First-principles data

OFR2 predicts that HfAg3 [P4/nmm] (remark: doubtful: it includes the strain energy of another functional's geometry) has a formation enthalpy of 0.0 eV atom⁻¹.
PBEsol predicts that RbCrSe2O8 [P-3] (remark: doubtful) has an electron band mass of 2.81 m0.